Relaxed structures from a DFT study of these cases:
- In on Si's site with added H near the interface of HfO2 on Si(001)
- In on Si's site near the interface of HfO2 on Si(001)

They can include metastable forms and reference structures, such as a clean host or a free molecule. Learned potentials proposed many of the starting structures, and made any amorphous part.

A periodic cell (H5Hf39InO90Si103, charge +1, net moment 1 μB), relaxed in r2SCAN:
238
Lattice="10.8885 0 0 0 10.8885 0 -0.3885 -0.5417 31.6355" pbc="T T T"
O 1.328 9.354 0.152
O 1.183 4.144 0.263
Si 7.639 8.381 0.366
Si 0.157 10.483 0.385
Si 5.361 10.71 0.411
Si 2.401 3.073 0.517
Si 10.865 5.19 0.635
Si 7.449 3.183 0.707
Si 5.827 4.974 0.705
Si 2.394 8.22 0.659
Si 1.234 1.316 1.654
Si 9.324 9.478 1.67
Si 6.54 1.34 1.811
Si 9.3 4.026 1.905
Si 3.969 4.109 1.898
Si 1.143 6.749 1.94
Si 6.695 6.795 1.876
Si 3.927 9.501 1.855
Si 2.549 0.018 3.146
Si 8.013 -0.018 3.08
Si 10.725 2.603 3.119
Si 5.214 2.661 3.24
Si 2.584 5.445 3.243
Si 5.281 8.126 3.203
Si 10.626 8.153 3.166
Si 8.048 5.472 3.271
Si 9.353 1.301 4.508
Si 1.19 4.017 4.496
Si 6.617 4.06 4.531
Si 1.153 9.522 4.48
Si 6.667 9.519 4.495
Si 3.878 1.322 4.584
Si 3.91 6.805 4.591
Si 9.386 6.808 4.618
Si 5.292 -0.03 5.878
Si 10.697 -0.041 5.89
Si 2.53 2.698 5.914
Si 7.989 2.686 5.86
Si 5.265 5.413 5.915
Si 10.756 5.404 5.892
Si 2.511 8.173 5.882
Si 7.99 8.171 5.911
Si 1.173 1.324 7.235
Si 9.348 4.053 7.201
Si 6.639 6.786 7.239
Si 3.907 9.514 7.215
Si 6.642 1.328 7.255
Si 3.899 4.056 7.277
Si 1.201 6.778 7.267
Si 9.354 9.502 7.284
Si 2.55 -0.025 8.586
Si 5.274 2.688 8.625
Si 10.688 2.696 8.555
Si 8.015 5.426 8.578
Si 10.711 8.13 8.641
Si 5.258 8.151 8.564
Si 7.989 -0.026 8.652
Si 2.551 5.427 8.65
Si 1.113 4.05 9.934
Si 6.666 4.074 9.936
Si 3.886 1.323 9.966
Si 9.39 1.352 9.957
Si 3.938 6.824 9.959
Si 9.352 6.752 9.992
Si 1.218 9.501 9.961
Si 6.597 9.468 9.966
Si 5.223 -0.062 11.335
Si -0.124 -0.004 11.32
Si 2.442 2.669 11.274
Si 8.055 2.751 11.302
Si 5.332 5.475 11.282
Si 7.941 8.084 11.343
Si 2.573 8.156 11.349
Si 10.713 5.403 11.385
Si 3.743 4.22 12.429
Si 6.713 1.296 12.489
Si 9.396 9.451 12.559
Si 1.258 6.751 12.696
Si 1.202 1.321 12.784
Si 9.377 4.047 12.788
Si 6.638 6.721 12.805
Si 3.895 9.481 12.778
H 4.597 3.111 12.964
Si 8.042 -0.015 13.814
Si -0.17 8.125 13.945
Si 2.649 5.41 14.112
Si 5.235 8.086 14.137
Si 2.534 -0.059 14.196
Si -0.118 2.712 14.17
Si 8.039 5.383 14.217
In 5.557 2.467 14.451
Si 6.685 9.591 15.163
Si 9.253 1.306 15.305
Si 9.502 6.778 15.393
Si 1.12 9.391 15.413
Si 1.327 4.064 15.516
Si 3.959 6.714 15.628
Si 3.824 1.136 15.746
Si 6.817 4.171 15.83
Si 8.121 8.331 16.456
Si 2.012 7.607 16.649
Si 10.344 10.587 16.568
Si 0.354 5.854 16.723
Si 5.558 -0.051 16.817
Si 7.765 2.278 16.885
Si 2.921 2.956 16.95
Si 5.181 5.234 17.152
O 9.185 9.481 17.199
O 6.633 1.121 17.315
O 7 7.615 17.342
O 4.078 4.018 17.522
O 10.614 0.415 18.021
H 2.219 8.043 18.048
O 5.088 9.83 18.027
H 8.523 2.628 18.103
O -0.015 5.399 18.222
O 2.367 2.421 18.385
O 5.681 5.802 18.599
Hf 5.987 7.989 19.07
Hf 9.239 10.229 19.324
O 7.736 8.971 19.412
Hf 1.005 1.401 19.496
O 1.685 10.298 19.549
O 3.91 7.888 19.601
Hf 3.683 9.987 19.743
O 10.571 2.833 19.794
O 8.573 6.143 19.849
O 8.084 0.887 19.898
O 4.345 1.051 19.932
O 5.979 3.023 20.033
Hf 10.109 4.855 19.983
Hf 3.948 3.162 20.244
O 10.132 8.741 20.304
O 2.492 4.558 20.511
Hf 6.836 4.955 20.49
O 8.51 3.773 20.682
O 5.498 9.716 20.656
O 10.492 0.376 20.793
Hf 6.25 0.879 20.797
O 6.531 7.136 20.794
O 2.092 1.959 21.1
O 4.823 5.055 21.093
Hf 3.34 6.61 21.159
Hf 8.401 7.859 21.195
Hf 9.21 2.003 21.406
O 0.348 5.278 21.549
Hf 0.863 9.575 21.494
O 1.526 7.643 21.59
O 2.954 10.065 21.655
O 7.645 9.896 21.89
O 7.305 1.94 22.198
O 4.063 2.865 22.266
Hf 1.661 3.814 22.308
O 9.141 6.344 22.42
O 4.418 7.666 22.353
O 6.912 4.925 22.526
O -0.22 2.828 22.57
O 5.246 0.458 22.664
Hf 3.201 0.863 22.775
O 10.185 8.734 22.847
Hf 5.712 9.1 22.77
O 3.035 5.434 22.951
Hf 0.163 6.766 23.01
O 1.075 -0.245 23.275
Hf 5.019 4.529 23.252
O 7.436 7.971 23.268
O 9.231 0.778 23.399
O 2.044 2.263 23.703
Hf 8.631 9.766 23.732
Hf 7.847 6.014 24.033
Hf 0.213 1.483 24.105
Hf 6.783 1.49 24.112
O 0.865 5.044 24.068
O 5.99 3.251 24.441
O 1.635 7.736 24.354
O 6.695 10.357 24.441
O 3.298 -0.251 24.515
O 5.736 6.003 24.521
O 9.938 6.664 24.846
O 4.975 8.6 24.764
Hf 2.621 6.003 24.963
O 3.671 4.251 25.101
O 8.555 4.424 25.22
Hf 1.659 9.578 25.285
O 5.132 1.331 25.596
O 0.257 2.867 25.553
O 8.884 9.624 25.717
O 0.726 0.402 25.809
O 8.008 1.519 25.769
Hf 10.523 4.809 25.778
O 7.658 7.047 25.858
Hf 4.784 10.276 25.912
Hf 5.681 7.262 26.105
Hf 4.397 3 26.409
O 3.666 6.844 26.496
O 1.416 5.667 26.557
Hf 9.413 7.776 26.584
Hf 7.804 3.297 26.85
O 0.359 8.705 26.752
O 3.057 9.489 26.803
O 5.947 4.203 26.901
O 6.241 9.207 27.058
Hf 8.019 -0.126 27.315
O 2.519 2.703 27.342
Hf 0.487 1.833 27.372
O 9.779 3.388 27.366
O 9.9 5.996 27.517
O 4.498 0.332 27.945
O 9.825 0.505 27.874
O 7.094 1.708 28.013
Hf 2.339 6.684 28.127
O 6.125 6.743 28.115
O 8.9 8.905 28.224
O 1.44 0.23 28.561
O 7.832 4.331 28.747
O 3.682 5.304 28.681
Hf -0.063 9.729 28.691
O 4.74 2.964 28.768
Hf 3.128 9.941 28.822
Hf 5.867 4.902 28.878
Hf 10.098 4.633 29.022
O 1.649 8.475 29.02
O 0.542 2.988 29.097
Hf 2.518 3.635 29.148
O 6.942 -0.43 29.2
O 1.207 5.381 29.191
Hf 6.372 8.491 29.173
Hf 5.64 1.177 29.276
O 4.391 8.453 29.25
O 7.495 7.356 30.481
O 10.2 10.253 30.514
O 4.421 -0.027 30.645
O 2.785 2.43 30.73
O 5.355 4.88 30.794
H 7.283 2.31 30.867
O 9.761 5.133 30.915
H 2.661 7.001 31.143
O 6.091 9.019 31.576

A periodic cell (H5Hf39InO90Si103), relaxed in r2SCAN:
238
Lattice="10.8885 0 0 0 10.8885 0 -0.3885 -0.5417 31.6355" pbc="T T T"
O 1.329 9.339 0.15
O 1.19 4.132 0.258
Si 7.639 8.367 0.365
Si 0.161 10.47 0.391
Si 5.36 10.698 0.414
Si 2.407 3.06 0.519
Si 10.872 5.177 0.641
Si 7.452 3.168 0.712
Si 5.83 4.96 0.71
Si 2.395 8.207 0.665
Si 1.24 1.302 1.66
Si 9.326 9.462 1.672
Si 6.544 1.323 1.814
Si 9.307 4.011 1.908
Si 3.973 4.092 1.904
Si 1.147 6.734 1.948
Si 6.7 6.781 1.879
Si 3.931 9.485 1.861
Si 8.016 -0.035 3.085
Si 10.73 2.588 3.125
Si 2.554 0.002 3.154
Si 5.219 2.64 3.245
Si 2.591 5.429 3.25
Si 5.286 8.11 3.209
Si 10.63 8.137 3.173
Si 8.055 5.456 3.275
Si 9.356 1.286 4.515
Si 1.195 4.003 4.506
Si 6.621 4.044 4.535
Si 1.156 9.507 4.49
Si 6.671 9.502 4.504
Si 3.885 1.302 4.598
Si 3.914 6.791 4.6
Si 9.389 6.792 4.628
Si 5.297 -0.055 5.893
Si 10.7 -0.056 5.894
Si 2.539 2.683 5.918
Si 7.992 2.67 5.864
Si 5.27 5.395 5.919
Si 10.763 5.388 5.902
Si 2.517 8.157 5.89
Si 7.995 8.155 5.919
Si 1.177 1.314 7.239
Si 9.348 4.04 7.211
Si 6.637 6.771 7.248
Si 3.911 9.489 7.239
Si 6.646 1.313 7.266
Si 3.904 4.043 7.288
Si 1.206 6.766 7.282
Si 9.357 9.489 7.295
Si 2.554 -0.035 8.586
Si 5.28 2.674 8.63
Si 10.695 2.682 8.554
Si 8.015 5.415 8.581
Si 5.258 8.112 8.59
Si 10.716 8.117 8.646
Si 7.995 -0.043 8.656
Si 2.559 5.411 8.66
Si 1.109 4.043 9.941
Si 6.679 4.056 9.947
Si 3.885 1.314 9.974
Si 9.402 1.339 9.961
Si 9.346 6.745 9.999
Si 3.946 6.775 10.009
Si 1.227 9.491 9.967
Si 6.591 9.455 9.974
Si 5.223 -0.074 11.326
Si -0.114 -0.018 11.32
Si 2.441 2.663 11.271
Si 8.078 2.736 11.291
Si 5.351 5.408 11.34
Si 7.94 8.075 11.341
Si 10.71 5.402 11.383
Si 2.58 8.149 11.352
Si 6.683 1.327 12.475
Si 3.702 4.209 12.485
Si 9.372 9.469 12.562
Si 1.219 6.791 12.699
Si 1.203 1.321 12.789
Si 9.375 4.046 12.794
Si 6.642 6.718 12.822
Si 3.896 9.484 12.787
H 4.134 3.087 13.386
Si 8.021 0.006 13.778
Si 10.693 8.155 13.94
Si 2.596 5.468 14.091
Si 5.237 8.088 14.141
Si 2.548 -0.045 14.202
Si -0.114 2.718 14.172
Si 8.046 5.384 14.227
In 5.58 2.484 14.418
Si 6.691 9.604 15.16
Si 9.24 1.308 15.288
Si 9.504 6.79 15.4
Si 1.115 9.408 15.408
Si 1.334 4.082 15.52
Si 3.945 6.719 15.628
Si 3.845 1.155 15.762
Si 6.807 4.179 15.84
Si 8.123 8.341 16.442
Si 2.002 7.621 16.645
Si 10.336 10.6 16.558
Si 0.353 5.865 16.719
Si 5.565 -0.045 16.81
Si 7.761 2.278 16.872
Si 2.927 2.964 16.944
Si 5.176 5.24 17.152
O 9.185 9.491 17.207
O 6.646 1.114 17.338
O 7.003 7.636 17.345
O 4.083 4.019 17.564
O 10.605 0.434 18.016
H 2.203 8.063 18.045
O 5.091 9.839 18.035
H 8.534 2.629 18.083
O -0.02 5.419 18.226
O 2.356 2.444 18.39
O 5.679 5.821 18.601
Hf 5.984 8.004 19.053
Hf 9.232 10.241 19.313
O 7.728 8.988 19.42
Hf 0.995 1.413 19.48
O 1.681 10.314 19.548
O 3.906 7.906 19.605
Hf 3.682 10.003 19.731
O 10.564 2.848 19.799
O 8.077 0.898 19.905
O 4.33 1.072 19.929
O 8.566 6.162 19.855
O 5.966 3.037 20.039
Hf 10.103 4.871 19.975
Hf 3.929 3.183 20.209
O 10.125 8.758 20.304
O 2.481 4.58 20.505
Hf 6.825 4.977 20.479
O 8.498 3.787 20.668
O 5.488 9.746 20.664
O 10.486 0.39 20.791
Hf 6.238 0.915 20.79
O 6.522 7.158 20.795
O 2.077 1.975 21.093
O 4.813 5.075 21.084
Hf 3.336 6.63 21.153
Hf 8.391 7.874 21.193
Hf 9.205 2.021 21.396
O 0.339 5.29 21.549
Hf 0.857 9.592 21.487
O 1.517 7.658 21.589
O 2.948 10.084 21.65
O 7.639 9.901 21.899
O 7.303 1.96 22.198
O 4.042 2.891 22.248
Hf 1.658 3.825 22.298
O 9.135 6.358 22.425
O 4.41 7.682 22.355
O 6.901 4.941 22.52
O -0.227 2.841 22.571
O 5.242 0.49 22.664
Hf 3.197 0.884 22.761
Hf 5.707 9.117 22.763
O 3.028 5.449 22.949
O 10.18 8.747 22.85
Hf 0.157 6.778 23.007
Hf 5.007 4.541 23.238
O 1.067 -0.234 23.275
O 7.426 7.979 23.275
O 9.221 0.789 23.406
O 2.039 2.276 23.7
Hf 8.625 9.774 23.732
Hf 7.838 6.023 24.031
Hf 0.207 1.495 24.1
Hf 6.781 1.501 24.107
O 0.86 5.056 24.069
O 5.969 3.256 24.427
O 1.632 7.748 24.354
O 6.682 10.369 24.439
O 3.298 -0.233 24.509
O 5.728 6.009 24.522
O 9.934 6.673 24.848
O 4.969 8.608 24.766
Hf 2.615 6.014 24.961
O 3.662 4.262 25.1
O 8.549 4.431 25.223
Hf 1.657 9.593 25.277
O 5.136 1.342 25.609
O 0.252 2.877 25.551
O 8.868 9.63 25.72
O 0.722 0.414 25.806
O 7.999 1.527 25.775
Hf 10.519 4.82 25.777
O 7.654 7.051 25.86
Hf 4.781 10.286 25.909
Hf 5.677 7.27 26.103
Hf 4.394 3.012 26.405
O 3.663 6.852 26.497
O 1.413 5.678 26.559
Hf 9.409 7.784 26.583
O 0.351 8.721 26.743
O 3.052 9.502 26.798
Hf 7.805 3.3 26.857
O 5.949 4.205 26.901
O 6.234 9.213 27.06
Hf 8.013 -0.122 27.322
O 2.517 2.708 27.342
Hf 0.485 1.841 27.369
O 9.78 3.396 27.368
O 9.897 6.006 27.52
O 9.822 0.513 27.874
O 4.498 0.334 27.951
O 7.097 1.713 28.027
Hf 2.344 6.689 28.131
O 6.12 6.746 28.115
O 8.899 8.913 28.226
O 1.438 0.236 28.558
O 3.684 5.303 28.681
Hf -0.065 9.735 28.69
O 4.739 2.965 28.765
O 7.832 4.336 28.751
Hf 3.125 9.946 28.822
Hf 5.866 4.904 28.882
Hf 10.102 4.641 29.026
O 1.643 8.479 29.013
O 0.542 2.992 29.097
O 6.937 -0.431 29.203
Hf 2.519 3.634 29.152
O 1.21 5.385 29.192
O 4.375 8.444 29.239
Hf 6.361 8.491 29.179
Hf 5.638 1.18 29.285
O 7.489 7.347 30.475
O 10.208 10.248 30.517
O 4.418 -0.039 30.644
O 2.787 2.421 30.726
O 5.359 4.865 30.796
H 7.279 2.291 30.868
O 9.769 5.125 30.919
H 2.659 6.989 31.145
O 6.086 9.005 31.565

A periodic cell (H5Hf39InO90Si103, charge -1, net moment 1 μB), relaxed in r2SCAN:
238
Lattice="10.8885 0 0 0 10.8885 0 -0.3885 -0.5417 31.6355" pbc="T T T"
O 1.322 9.338 0.151
O 1.186 4.134 0.255
Si 7.629 8.362 0.374
Si 0.155 10.471 0.402
Si 5.346 10.689 0.422
Si 2.401 3.06 0.531
Si 7.439 3.167 0.723
Si 5.821 4.961 0.721
Si 10.868 5.176 0.65
Si 2.384 8.208 0.681
Si 1.233 1.302 1.672
Si 9.317 9.461 1.679
Si 6.531 1.318 1.821
Si 9.3 4.01 1.916
Si 3.965 4.093 1.915
Si 6.691 6.78 1.891
Si 3.92 9.485 1.877
Si 1.137 6.733 1.962
Si 8.007 -0.036 3.094
Si 10.722 2.588 3.136
Si 2.545 0.004 3.168
Si 5.277 8.108 3.222
Si 10.619 8.137 3.185
Si 5.209 2.638 3.255
Si 2.583 5.43 3.263
Si 8.048 5.456 3.285
Si 9.349 1.284 4.527
Si 1.188 4.003 4.519
Si 6.614 4.042 4.546
Si 1.147 9.508 4.503
Si 6.664 9.502 4.517
Si 3.877 1.302 4.613
Si 3.906 6.789 4.617
Si 9.379 6.792 4.644
Si 5.289 -0.053 5.9
Si 10.692 -0.056 5.905
Si 2.53 2.683 5.93
Si 7.986 2.667 5.872
Si 5.264 5.394 5.928
Si 10.755 5.389 5.91
Si 2.51 8.157 5.899
Si 7.987 8.154 5.93
Si 9.34 4.038 7.218
Si 3.904 9.491 7.247
Si 1.169 1.312 7.251
Si 6.64 1.311 7.275
Si 3.897 4.044 7.3
Si 1.2 6.765 7.29
Si 6.631 6.769 7.259
Si 9.349 9.489 7.307
Si 2.549 -0.034 8.587
Si 5.275 2.67 8.632
Si 10.687 2.68 8.557
Si 8.01 5.414 8.581
Si 5.25 8.11 8.588
Si 10.71 8.114 8.648
Si 7.987 -0.042 8.66
Si 2.551 5.414 8.661
Si 1.103 4.043 9.942
Si 6.675 4.055 9.947
Si 3.881 1.31 9.979
Si 9.395 1.339 9.966
Si 9.341 6.74 10.002
Si 3.937 6.779 10.008
Si 1.221 9.493 9.969
Si 6.585 9.452 9.976
Si 5.219 -0.075 11.32
Si -0.119 -0.018 11.313
Si 2.432 2.66 11.261
Si 8.07 2.736 11.287
Si 5.345 5.416 11.323
Si 2.573 8.147 11.347
Si 7.936 8.068 11.332
Si 10.709 5.4 11.378
Si 6.68 1.322 12.471
Si 3.698 4.213 12.464
Si 9.372 9.46 12.554
Si 1.229 6.776 12.695
Si 1.2 1.316 12.783
Si 9.372 4.044 12.789
Si 6.64 6.712 12.814
Si 3.892 9.481 12.783
H 4.196 3.078 13.313
Si 8.019 -0.003 13.765
Si 10.694 8.143 13.925
Si 2.603 5.451 14.084
Si 5.234 8.078 14.13
Si 2.54 -0.048 14.192
Si -0.114 2.711 14.164
Si 8.039 5.38 14.215
In 5.576 2.459 14.417
Si 6.688 9.599 15.15
Si 9.235 1.301 15.277
Si 9.503 6.783 15.389
Si 1.11 9.402 15.395
Si 1.337 4.073 15.518
Si 3.947 6.706 15.622
Si 3.834 1.141 15.766
Si 6.804 4.169 15.829
Si 8.126 8.338 16.424
Si 10.336 10.596 16.542
Si 2.002 7.613 16.627
Si 0.355 5.86 16.704
Si 5.564 -0.051 16.801
Si 7.754 2.268 16.858
Si 2.93 2.959 16.942
Si 5.181 5.231 17.145
O 9.184 9.489 17.204
O 6.642 1.105 17.346
O 7.017 7.633 17.348
O 4.091 4.006 17.581
O 10.61 0.427 18.01
H 2.201 8.062 18.026
O 5.097 9.831 18.037
H 8.526 2.62 18.07
O -0.023 5.419 18.218
O 2.363 2.449 18.401
O 5.689 5.814 18.599
Hf 5.989 7.999 19.038
Hf 9.232 10.236 19.3
O 7.726 8.987 19.426
Hf 0.993 1.407 19.467
O 3.909 7.903 19.607
O 1.684 10.311 19.55
Hf 3.686 9.999 19.723
O 10.566 2.844 19.798
O 8.078 0.89 19.907
O 4.324 1.072 19.931
O 8.57 6.163 19.861
O 5.961 3.032 20.045
Hf 10.107 4.87 19.962
Hf 3.919 3.182 20.186
O 10.123 8.759 20.305
O 2.477 4.583 20.503
Hf 6.823 4.978 20.469
O 8.495 3.785 20.654
O 5.485 9.752 20.67
O 10.486 0.389 20.786
Hf 6.236 0.921 20.786
O 6.521 7.157 20.79
O 2.071 1.974 21.089
O 4.811 5.077 21.078
Hf 3.338 6.63 21.15
Hf 8.387 7.872 21.191
Hf 9.206 2.021 21.385
O 0.333 5.286 21.547
Hf 0.858 9.593 21.483
O 1.516 7.657 21.59
O 2.948 10.083 21.649
O 7.634 9.898 21.907
O 7.309 1.96 22.196
O 4.03 2.897 22.238
Hf 1.659 3.822 22.292
O 9.133 6.359 22.432
O 4.411 7.68 22.357
O 6.899 4.944 22.515
O -0.23 2.838 22.57
O 5.242 0.5 22.665
Hf 3.197 0.888 22.751
Hf 5.705 9.119 22.762
O 3.026 5.448 22.949
O 10.18 8.746 22.854
Hf 0.157 6.775 23.006
Hf 5.005 4.539 23.23
O 1.066 -0.235 23.273
O 7.42 7.975 23.278
O 9.219 0.784 23.412
O 2.038 2.274 23.698
Hf 8.623 9.77 23.733
Hf 7.835 6.02 24.031
Hf 0.207 1.494 24.098
Hf 6.783 1.499 24.105
O 0.859 5.055 24.071
O 5.964 3.25 24.415
O 1.634 7.746 24.354
O 6.675 10.368 24.44
O 3.3 -0.232 24.505
O 5.726 6.003 24.525
O 4.967 8.605 24.77
O 9.935 6.67 24.852
Hf 2.615 6.011 24.962
O 3.661 4.259 25.103
O 8.548 4.428 25.228
Hf 1.658 9.593 25.274
O 5.138 1.342 25.618
O 0.251 2.876 25.552
O 8.857 9.626 25.724
O 0.723 0.415 25.805
O 7.994 1.523 25.78
Hf 10.519 4.82 25.781
O 7.654 7.048 25.862
Hf 4.779 10.284 25.91
Hf 5.677 7.268 26.106
Hf 4.391 3.009 26.411
O 3.664 6.848 26.499
O 1.414 5.679 26.563
Hf 9.411 7.783 26.586
O 0.347 8.725 26.736
O 3.049 9.504 26.797
Hf 7.807 3.293 26.864
O 5.951 4.195 26.904
O 6.229 9.207 27.065
Hf 8.01 -0.13 27.329
O 2.516 2.702 27.348
Hf 0.484 1.838 27.37
O 9.783 3.394 27.371
O 9.897 6.005 27.525
O 9.82 0.511 27.875
O 4.499 0.326 27.958
O 7.1 1.705 28.038
Hf 2.355 6.687 28.138
O 6.12 6.738 28.119
O 8.903 8.911 28.23
O 1.437 0.234 28.559
O 3.689 5.292 28.68
Hf -0.068 9.734 28.699
O 4.741 2.956 28.771
O 7.834 4.33 28.755
Hf 3.122 9.944 28.829
Hf 5.868 4.896 28.891
Hf 10.106 4.639 29.033
O 1.635 8.477 29.009
O 0.542 2.988 29.099
O 6.932 -0.443 29.208
Hf 2.518 3.627 29.162
O 1.215 5.381 29.194
O 4.352 8.417 29.224
Hf 6.343 8.481 29.192
Hf 5.639 1.172 29.297
O 7.477 7.341 30.48
O 10.209 10.25 30.521
O 4.406 -0.06 30.637
O 2.783 2.418 30.734
O 5.356 4.864 30.801
H 7.253 2.297 30.872
O 9.771 5.125 30.92
H 2.648 6.992 31.158
O 6.068 8.993 31.558

A periodic cell (H5Hf39InO90Si103, charge -2), relaxed in r2SCAN:
238
Lattice="10.8885 0 0 0 10.8885 0 -0.3885 -0.5417 31.6355" pbc="T T T"
O 1.314 9.344 0.149
O 1.183 4.142 0.249
Si 7.617 8.362 0.381
Si 0.147 10.477 0.41
Si 5.331 10.686 0.429
Si 2.395 3.066 0.541
Si 7.425 3.17 0.731
Si 5.812 4.966 0.729
Si 10.864 5.181 0.659
Si 2.373 8.214 0.694
Si 1.225 1.308 1.678
Si 9.307 9.464 1.682
Si 6.517 1.318 1.823
Si 9.293 4.014 1.919
Si 3.957 4.101 1.923
Si 6.681 6.784 1.898
Si 3.91 9.489 1.889
Si 1.127 6.739 1.973
Si 8 -0.032 3.095
Si 10.712 2.592 3.139
Si 2.536 0.013 3.175
Si 5.267 8.11 3.229
Si 10.606 8.141 3.19
Si 5.198 2.64 3.257
Si 2.575 5.437 3.268
Si 8.041 5.461 3.288
Si 9.342 1.285 4.533
Si 1.18 4.008 4.524
Si 6.607 4.044 4.549
Si 1.137 9.515 4.509
Si 6.657 9.507 4.521
Si 3.868 1.308 4.622
Si 3.898 6.79 4.628
Si 9.369 6.795 4.652
Si 5.282 -0.043 5.899
Si 10.683 -0.05 5.911
Si 2.522 2.688 5.935
Si 7.981 2.668 5.873
Si 5.257 5.399 5.932
Si 10.747 5.394 5.912
Si 2.505 8.161 5.903
Si 7.981 8.158 5.934
Si 9.335 4.04 7.221
Si 3.899 9.502 7.246
Si 1.163 1.315 7.258
Si 6.635 1.314 7.279
Si 3.891 4.05 7.304
Si 1.196 6.766 7.292
Si 6.627 6.772 7.264
Si 9.342 9.494 7.313
Si 2.546 -0.028 8.588
Si 5.27 2.67 8.634
Si 10.681 2.683 8.561
Si 8.006 5.416 8.58
Si 5.244 8.118 8.582
Si 10.705 8.114 8.65
Si 7.981 -0.035 8.663
Si 2.545 5.421 8.66
Si 1.103 4.046 9.946
Si 6.67 4.058 9.949
Si 3.88 1.308 9.984
Si 9.387 1.342 9.975
Si 9.338 6.737 10.006
Si 3.93 6.791 10
Si 1.218 9.498 9.972
Si 6.582 9.454 9.978
Si 5.217 -0.073 11.322
Si -0.122 -0.015 11.312
Si 2.429 2.66 11.262
Si 8.06 2.74 11.291
Si 5.336 5.437 11.304
Si 2.567 8.148 11.346
Si 7.934 8.066 11.329
Si 10.709 5.402 11.378
Si 3.695 4.229 12.442
Si 6.68 1.317 12.479
Si 9.377 9.451 12.554
Si 1.244 6.759 12.694
Si 1.202 1.312 12.785
Si 9.371 4.045 12.79
Si 6.642 6.707 12.81
Si 3.89 9.48 12.786
H 4.335 3.104 13.209
Si 8.022 -0.011 13.761
Si 10.702 8.129 13.918
Si 2.614 5.435 14.085
Si 5.235 8.068 14.128
Si 2.535 -0.051 14.193
Si -0.11 2.706 14.164
Si 8.036 5.378 14.212
In 5.573 2.432 14.434
Si 6.689 9.594 15.148
Si 9.233 1.293 15.273
Si 9.508 6.775 15.386
Si 1.109 9.395 15.393
Si 1.347 4.064 15.524
Si 3.953 6.689 15.623
Si 3.822 1.128 15.781
Si 6.807 4.16 15.829
Si 8.133 8.333 16.412
Si 10.34 10.594 16.532
Si 2.009 7.602 16.614
Si 0.365 5.854 16.695
Si 5.569 -0.054 16.796
Si 7.751 2.257 16.849
Si 2.933 2.957 16.945
Si 5.189 5.221 17.144
O 9.188 9.487 17.206
O 6.642 1.097 17.363
O 7.033 7.632 17.353
O 4.105 3.992 17.604
O 10.616 0.425 18.007
H 2.218 8.058 18.011
O 5.105 9.825 18.041
H 8.529 2.606 18.06
O -0.023 5.418 18.214
O 2.368 2.458 18.416
O 5.699 5.81 18.602
Hf 5.995 7.998 19.026
Hf 9.233 10.235 19.29
O 7.725 8.99 19.433
Hf 0.991 1.404 19.458
O 3.914 7.904 19.612
O 1.687 10.312 19.555
Hf 3.692 10 19.716
O 10.568 2.845 19.801
O 8.08 0.888 19.912
O 4.32 1.076 19.934
O 8.576 6.168 19.87
Hf 10.111 4.872 19.953
O 5.957 3.033 20.054
Hf 3.913 3.187 20.165
O 10.123 8.763 20.306
O 2.475 4.589 20.502
Hf 6.822 4.984 20.463
O 8.494 3.787 20.644
O 5.484 9.763 20.677
O 10.488 0.39 20.785
Hf 6.235 0.933 20.784
O 6.522 7.161 20.789
O 2.066 1.975 21.089
O 4.81 5.084 21.075
Hf 3.34 6.635 21.149
Hf 8.386 7.875 21.191
Hf 9.209 2.025 21.378
O 0.331 5.287 21.547
Hf 0.86 9.598 21.481
O 1.515 7.66 21.591
O 2.95 10.087 21.649
O 7.631 9.898 21.915
O 7.315 1.964 22.197
O 4.019 2.908 22.231
Hf 1.663 3.823 22.288
O 9.134 6.363 22.44
O 4.413 7.683 22.36
O 6.898 4.949 22.513
O -0.23 2.839 22.571
O 5.244 0.515 22.667
Hf 3.199 0.896 22.743
Hf 5.704 9.126 22.761
O 10.179 8.748 22.858
O 3.026 5.452 22.951
Hf 0.158 6.776 23.006
Hf 5.003 4.542 23.223
O 1.064 -0.232 23.275
O 7.416 7.975 23.283
O 9.218 0.785 23.42
O 2.039 2.276 23.698
Hf 8.623 9.77 23.735
Hf 7.833 6.021 24.033
Hf 0.207 1.498 24.097
Hf 6.786 1.502 24.104
O 0.859 5.058 24.074
O 5.957 3.249 24.405
O 1.637 7.749 24.356
O 6.671 10.372 24.44
O 3.303 -0.225 24.503
O 5.726 6.003 24.529
O 4.966 8.607 24.774
O 9.937 6.673 24.857
Hf 2.615 6.014 24.965
O 3.66 4.261 25.108
O 8.548 4.43 25.235
Hf 1.659 9.598 25.273
O 5.141 1.346 25.629
O 0.251 2.88 25.553
O 8.848 9.628 25.728
O 0.726 0.421 25.806
O 7.991 1.525 25.787
Hf 10.521 4.825 25.786
O 7.656 7.049 25.865
Hf 4.776 10.288 25.913
Hf 5.68 7.271 26.108
Hf 4.391 3.012 26.416
O 3.667 6.852 26.501
O 1.417 5.686 26.568
Hf 9.414 7.787 26.588
O 0.344 8.735 26.728
O 3.045 9.513 26.797
Hf 7.811 3.292 26.874
O 5.955 4.191 26.908
O 6.225 9.207 27.07
Hf 8.007 -0.132 27.337
Hf 0.485 1.841 27.371
O 2.517 2.703 27.353
O 9.787 3.4 27.375
O 9.899 6.01 27.53
O 9.819 0.516 27.875
O 4.5 0.324 27.966
O 7.103 1.702 28.05
Hf 2.37 6.695 28.147
O 6.121 6.737 28.122
O 8.907 8.915 28.233
O 1.437 0.239 28.56
O 3.695 5.288 28.678
Hf -0.07 9.739 28.708
O 4.744 2.953 28.776
O 7.837 4.33 28.759
Hf 3.119 9.95 28.837
Hf 5.871 4.895 28.9
Hf 10.114 4.645 29.04
O 1.626 8.482 29.007
O 0.544 2.991 29.101
O 6.928 -0.45 29.213
Hf 2.52 3.628 29.17
O 1.223 5.385 29.196
O 4.326 8.393 29.205
Hf 6.322 8.477 29.204
Hf 5.641 1.17 29.31
O 7.464 7.342 30.481
O 10.207 10.259 30.524
O 4.393 -0.076 30.628
O 2.779 2.42 30.74
O 5.354 4.868 30.804
H 7.23 2.3 30.874
O 9.775 5.133 30.921
H 2.638 7.001 31.168
O 6.047 8.987 31.548
